First-principles data

Compound, Symmetry, Case, Theory, Moment within spheres of topmost atoms (V) [μB]
SrVF₅ (010), P2₁/c, "outermost layer a half-occupied layer of F, subsurface F", r²SCAN+U, 1.46